First-principles data

the aqueous reaction SiF3(Si(GeH3)(SiH3)2) + H2O → SiF3(OH) + SiH(GeH3)(SiH3)2 (undissociated molecules at 1 mol/L in pure water, no explicit solvent) was studied in DLPNO-CCSD(T)/CBS//B3LYP-D4 plus ωB97M-V/SMD solvation (remark: checked against only a few measurements), where its Gibbs free energy of reaction at 25 °C equals -105.8 kJ mol⁻¹.

CH3OH(a) → CH2OH(a) + H(a) on the Rh(211) surface with a preadsorbed chlorine density of 5.6 atoms/nm² (simulation cell of 1.07 nm² in the surface plane) was studied in harmonic transition-state theory on r2SCAN+rVV10//rev-vdW-DF2 (remark: the same calculation in rev-vdW-DF2 missed its lab check on clean surfaces' barriers; the barrier may be too high, as the path starts above the reactants' lowest state; the slab's lower magnetic state isn't used), where its log10 k_fwd (s⁻¹) at 200 °C equals 5.6, its log10 k_fwd (s⁻¹) at 300 °C equals 6.8, its log10 k_fwd (s⁻¹) at 400 °C equals 7.7 and its log₁₀(k_−1/s⁻¹), reverse step, per site with θ = 1 for each reacting adsorbate, T = 300 °C equals 8.5.